First-principles data

Rh8Ni [I4/mmm]
functional: r2SCAN meta-GGA
volume: 13.4 Å³ per atom

MoS₇SeW₃ [No. 6], neutral tungsten-on-sulfur antisite defect (W_S) (site 5 of 7), 24 atoms per supercell
functional: optB88-vdW
calculated widest gap near the Fermi level: 0.279 eV
calculated gap between filled and empty levels: 0.000 eV

CaPd₅Sc₄, (110)-oriented slab, thickness: approx. 9 Å, indexing: ordered cell
functional: HSE12s
work function: 3.39 eV

Cu2InSn [Pmmn], (001) surface, 21.3 Å film
functional: r2SCAN meta-GGA
work function: 3.98 eV